tetragonal Cu3Te2 (P-42_1m) by r²SCAN → real part of the dielectric function at 633 nm 4.8, imaginary part of the dielectric function at 633 nm 4.1
tetragonal Sn2LaSr (P4/mmm) by r²SCAN → real part of the dielectric function at 633 nm -0.78, imaginary part of the dielectric function at 633 nm 17
tetragonal PtMg8 (I4/mmm) by r²SCAN → real part of the dielectric function at 633 nm -26, imaginary part of the dielectric function at 633 nm 22
monoclinic Au5Ag6Pt (C2/m) by r²SCAN → real part of the dielectric function at 633 nm -10, imaginary part of the dielectric function at 633 nm 7.6
orthorhombic SnZn5Y6 (Cmmm) by r²SCAN → real part of the dielectric function at 633 nm 2.4, imaginary part of the dielectric function at 633 nm 23
orthorhombic AlPt2PdZr3Mg2 (Amm2) by r²SCAN → real part of the dielectric function at 633 nm -6.6, imaginary part of the dielectric function at 633 nm 24
rhombohedral Al5Zn12Y2 (R-3m) by r²SCAN → real part of the dielectric function at 633 nm -10, imaginary part of the dielectric function at 633 nm 41
orthorhombic Zn6Ag5Mg (Immm) by r²SCAN → real part of the dielectric function at 633 nm -17, imaginary part of the dielectric function at 633 nm 17